Simulation summary

- WSe3 (tungsten triselenide) (space group Pm-3m): DFT-PBEsol V/N 29 Å3/atom
- TaNbN2 (space group Cm), +2.4% uniaxial strain along [001], other dimensions held: revTPSS D(E) averaged from about 0.4 eV below to about 0.4 eV above EF 0.130 states/eV per atom
- LaLuF6 (space group P2/m), on the lattice of YLuF6: DFT-PBEsol (remark: doubtful) calculated band gap Eg 6.5 eV
- Y2Sc4InN7 (space group R3m): DFT-PBE electron band mass 0.32 m_0